formula  symmetry  system  method  remark  result  lab value
ZrMo2O8  P-31c  -  G0W0@r2SCAN  -  electrons' onset of fast impact ionisation by G0W0 9.48 eV; computed band gap by G0W0, as the ionisation rates use it 5.18 eV; holes' onset of fast impact ionisation by G0W0 16.6 eV; lifetime of electrons 15 eV above the conduction bottom by G0W0 1.38 fs  -
AsIO5  Cc  -  HSE  -  computed least direct gap 3.95 eV; computed band gap with spin-orbit coupling 3.89 eV; density 4.26 g/cm³; energy above competing phases 38 meV/atom  -
TiNbO4  I41md  -  r2SCAN+U  -  shear modulus 93 GPa; Young's modulus 243 GPa  -
BaIn2Sb4  Pnma  -  Boltzmann equation in r2SCAN+rVV10  -  share of the lattice thermal conductivity that is tunnelling between modes at 300 K by the Boltzmann equation in r2SCAN 11.65 %; ratio of the best direction's lattice thermal conductivity to the worst's at 300 K by the Boltzmann equation in r2SCAN 2.58; lattice thermal conductivity in its worst direction at 300 K by the Boltzmann equation in r2SCAN 0.62 W/(m K); mean width of the phonons, as a share of their frequency, at 300 K by the Boltzmann equation in r2SCAN 1.81 %; mean lattice thermal conductivity in r2SCAN with dispersion forces at 300 K 1.03 W/(m K)  thermal conductivity = 1.7 W/(m K) (298 K, total, ingot sample, p-type)
Tl2Ag2GeTe4  P2/c  (20-1) surface  r2SCAN+rVV10  perhaps lowered by a distortion  surface energy 0.21 J/m²  -
CaCu3Sn4O12  Im-3  -  r2SCAN+U, at 300 K with vibrations  -  volume at 300 K with vibrations by r2SCAN+U 11.37 Å³ per atom  -
chalcopyrite MgSnSb2  -  gap: own, wavelength: 193, period: 100, width: 30, height: 150  r2SCAN+rVV10, with independent particles  -  film's refractive index n at 193 nm 0.93; film's extinction coefficient k at 193 nm 2.16  -
Hf2AlN MAX phase  P63/mmc  -  r²SCAN  without scattering by electrons; metallic, and in good metals electrons carry most of the heat; the lattice part leaves out scattering by electrons, so may be too high  electronic thermal conductivity by Wiedemann Franz at 300 K 40.00 W/(m K); lattice thermal conductivity along a at 300 K by the Boltzmann equation in r2SCAN 28.05 W/(m K); lattice thermal conductivity along b at 300 K by the Boltzmann equation in r2SCAN 28.05 W/(m K); lattice thermal conductivity along c at 300 K by the Boltzmann equation in r2SCAN 16.17 W/(m K); mean lattice thermal conductivity with one isotope of each element at 300 K by the Boltzmann equation in r2SCAN 25.06 W/(m K); lattice thermal conductivity in r2SCAN at 300 K in the best direction 28.05 W/(m K)  -
Ti5Al3C  P63/mcm  -  GGA-PBEsol  -  bulk modulus 119 GPa  -
Ag2CdSnSeS3  Cm  -  r2SCAN+rVV10, without spin-orbit coupling, at 300 K  -  density-of-states mass of the electrons 0.11 mₑ; density-of-states mass of the holes 1.23 mₑ  -
Gd3Ni6Si2  Im-3m  -  r²SCAN  -  volume 15.3 Å³ per atom  -
BaDy2NiO5  Immm  -  r2SCAN+U  -  energy of formation -3.16 eV per atom  -